DFT results

[DFT (PBEsol)] PbS3SnZn [No. 156]: minimum optical phonon frequency ω_min at the Γ point (imaginary modes negative) = 41.83 cm⁻¹
[r2SCAN meta-GGA] AsIn4P3 [No. 221], +2% axial strain in the [110] direction: minimum optical phonon frequency ω_min at the Γ point (imaginary modes negative) = 43.55 cm⁻¹
[SOGGA] LaLuO3 [No. 187]: minimum optical phonon frequency ω_min at the Γ point (imaginary modes negative) = 84.78 cm⁻¹, direction-averaged optical dielectric constant = 3.764, static refractive index n(0) averaged over directions = 1.940, optical anisotropy Δn (n_e − n_o) = 0.281
[HSE06+D3] BS [No. 164]: minimum optical phonon frequency ω_min at the Γ point (imaginary modes negative) = 209.9 cm⁻¹
[PET-OMat-S (machine-learned potential)] AlCu2Ni2 [No. 139], (001) plane strained biaxially by +2%, remaining dimensions unchanged: minimum optical phonon frequency ω_min at the Γ point (imaginary modes negative) = 144.6 cm⁻¹
[GAM] Rb2AuCl [R-3m]: minimum optical phonon frequency ω_min at the Γ point (imaginary modes negative) = 50.17 cm⁻¹, direction-averaged optical dielectric constant = 2.947, static refractive index n(0) averaged over directions = 1.717, optical anisotropy Δn (n_e − n_o) = -0.072
[DFT (PBEsol)] F6SnZn [No. 148], -3% biaxial strain parallel to (0001): minimum optical phonon frequency ω_min at the Γ point (imaginary modes negative) = 120.2 cm⁻¹, direction-averaged optical dielectric constant = 2.450, static refractive index n(0) averaged over directions = 1.565, optical anisotropy Δn (n_e − n_o) = 0.022
[r2SCAN meta-GGA] NaRhSe2 [R-3m], on the lattice of NaRhS2: minimum optical phonon frequency ω_min at the Γ point (imaginary modes negative) = 182.1 cm⁻¹
[MACE-MPA-0 (machine-learned potential)] Ga2Ge2La [No. 164]: minimum optical phonon frequency ω_min at the Γ point (imaginary modes negative) = 57.38 cm⁻¹
[DFT (PBEsol)] C49 Si2Zr: minimum optical phonon frequency ω_min at the Γ point (imaginary modes negative) = 158.1 cm⁻¹
[HSE06 hybrid DFT] In2SSe [No. 160]: minimum optical phonon frequency ω_min at the Γ point (imaginary modes negative) = 43.38 cm⁻¹
[DFT (PBEsol)] AuGeP [No. 160]: minimum optical phonon frequency ω_min at the Γ point (imaginary modes negative) = 35.84 cm⁻¹
[PET-OMat-S (machine-learned potential)] BiPb2Sr [No. 123], +0.8% biaxial strain parallel to (110): minimum optical phonon frequency ω_min at the Γ point (imaginary modes negative) = 22.32 cm⁻¹
[DFT-LDA] C54 TiGe2 [Fddd], -0.5% uniaxial strain along [001]: minimum optical phonon frequency ω_min at the Γ point (imaginary modes negative) = 92.17 cm⁻¹
[r2SCAN meta-GGA] AuBaNaSe2 [No. 13], at the lattice parameters of NaAuPbSe2: minimum optical phonon frequency ω_min at the Γ point (imaginary modes negative) = 38.82 cm⁻¹, direction-averaged optical dielectric constant = 5.410, static refractive index n(0) averaged over directions = 2.326
[PET-OMat-S (machine-learned potential)] Cu2NbTi3 [No. 123]: minimum optical phonon frequency ω_min at the Γ point (imaginary modes negative) = 98.55 cm⁻¹
[PET-OMAD-S (machine-learned potential)] S2SeSn4Te [No. 8]: minimum optical phonon frequency ω_min at the Γ point (imaginary modes negative) = 13.41 cm⁻¹
[PET-MAD-S 1.6 (machine-learned potential)] VWP2 [Pmc21]: minimum optical phonon frequency ω_min at the Γ point (imaginary modes negative) = 132.3 cm⁻¹
[PET-MAD-S 1.6 (machine-learned potential)] ZrPt2 [Immm]: minimum optical phonon frequency ω_min at the Γ point (imaginary modes negative) = 73.53 cm⁻¹
[PET-OMat-S (machine-learned potential)] BIn2NSb2 [No. 8]: minimum optical phonon frequency ω_min at the Γ point (imaginary modes negative) = 52.81 cm⁻¹
[DFT (PBEsol)] geikielite (MgO3Ti) [No. 148], -1.5% axial strain in the [0001] direction: minimum optical phonon frequency ω_min at the Γ point (imaginary modes negative) = 227.5 cm⁻¹, lattice thermal conductivity (κ_xx + κ_yy + κ_zz)/3 at 300 K = 12.19 W/mK, κ_L perpendicular to c at 300 K = 12.59 W/mK, c-axis component of the lattice thermal conductivity tensor at 300 K = 11.41 W/mK, Tr(κ_L)/3 at 300 K with zero isotopic mass variance = 12.31 W/mK [expt.: unstrained MgO3Ti (R-3): thermal conductivity = 6.7 W/(m K) (ceramic, 298 K, 1.7% porosity), thermal conductivity = 7.53 W/(m K) (commercial dielectric ceramic grade)]
[DFT (PBEsol)] Mg2Sn2Sr [No. 139], +1.2% axial strain in the [110] direction: minimum optical phonon frequency ω_min at the Γ point (imaginary modes negative) = 37.90 cm⁻¹
[PET-OMat-S (machine-learned potential)] YMoB4 [P6/mmm]: minimum optical phonon frequency ω_min at the Γ point (imaginary modes negative) = 167.8 cm⁻¹
[MACE-MPA-0+D3(BJ) (machine-learned potential)] CdI2-type NiO2, under +3.6% shear between [1-100] and [0001] (remark: doubtful: it relaxed to a cell whose proportions differ from the given one's by over 8%): minimum optical phonon frequency ω_min at the Γ point (imaginary modes negative) = 432.3 cm⁻¹